Computed values

ordered GaTe₀.₅Se₀.₂₅S₀.₂₅ (space group P3m1) by LDA (remark: doubtful: the gap is so narrow that the bands may be inverted) -> conduction-band effective mass 0.12 m_e
LiNbO₃ (space group C2/m), under biaxial strain of -0.5% in the (001) plane by PBE -> conduction-band effective mass 1.36 m_e
GeO (space group Cmc2₁), at a pressure of 4 GPa by rev-vdW-DF2 -> conduction-band effective mass 0.32 m_e
ordered In₀.₅GaAl₀.₅O₃ (space group Cm), uniaxial strain ε = +3% along [010] by LDA -> conduction-band effective mass 0.25 m_e
LaLuAl2O6 (space group P4/mmm) by r2SCAN -> conduction-band effective mass 0.51 m_e
ordered Mg₀.₅Zn₀.₅Sn₂O₅ (space group Amm2), under biaxial strain of +1% in the (001) plane by r2SCAN -> conduction-band effective mass 0.27 m_e
trigonal Se, under biaxial strain of +3% in the (0001) plane by LAK -> conduction-band effective mass 0.31 m_e
ordered SrZr₀.₅Ti₀.₅O₃ (space group P4mm), at a pressure of 2 GPa by PW91+U -> conduction-band effective mass 0.65 m_e
GeSi₁₁ (space group C2), [100]–[010] shear strain: +1.5% by r2SCAN (remark: doubtful) -> conduction-band effective mass 0.38 m_e
RbSn₂P₃O₁₂ (space group R-3), uniaxial strain ε = -0.8% along [0001] by r2SCAN -> conduction-band effective mass 0.52 m_e
PbMg₃S₄ (space group R3m), at a pressure of 4 GPa by r2SCAN -> conduction-band effective mass 0.79 m_e
InGa₅P₆ (space group P3m1), [1-100]–[11-20] shear strain: +1.8% by r2SCAN -> conduction-band effective mass 0.19 m_e
Mg₆ZnO₇ (space group R-3m), uniaxial strain ε = +1% along [11-20] by r2SCAN -> conduction-band effective mass 0.48 m_e
orthorhombic tridymite (SiO₂) (space group C222₁), +1% strain along [100], no Poisson relaxation by r2SCAN -> conduction-band effective mass 0.55 m_e; vs experimental value: SiO2 (amorphous): electron mass = 0.5 m_e (film, tunnelling effective mass, thermally grown thin oxide, Fowler-Nordheim tunnelling)
ordered Zr₀.₂₅Ti₀.₇₅O₂ (space group C222), uniaxial strain ε = +1% along [010] by PBEsol+U -> conduction-band effective mass 0.74 m_e
Sr₂TiSnO₆ (space group I4/m), +2.4% biaxial (001) strain at constant perpendicular cell length by optB88-vdW -> conduction-band effective mass 0.49 m_e
ScCu2AlO4 (space group C2/m) by PBEsol -> conduction-band effective mass 0.66 m_e
Al4HfTiO10 (space group Amm2), +1.2% biaxial strain in the (001) plane by r2SCAN (remark: doubtful) -> conduction-band effective mass 3.84 m_e
TiSiC₂ (space group P6₃mc), uniaxial strain ε = -3% along [1-100] by GLLB-SC -> conduction-band effective mass 0.51 m_e
In₅AlP₅As (space group P3m1), uniaxial strain ε = +2.4% along [1-100] by r2SCAN -> conduction-band effective mass 0.08 m_e
MgCd3Zn2Te6 (space group P3m1) by PBEsol+D3 -> conduction-band effective mass 0.09 m_e
ordered Sn₀.₂₅Ge₀.₂₅Si₀.₅O₂ (space group Cmmm), under biaxial strain of +1.6% in the (001) plane by optB88-vdW -> conduction-band effective mass 0.28 m_e
Pb2ZrTiO6 (space group Pmm2) by RPBE (remark: doubtful) -> conduction-band effective mass 1.06 m_e
B₃NP₂ (space group Imm2), under biaxial strain of +1% in the (100) plane by GLLB-SC -> conduction-band effective mass 0.36 m_e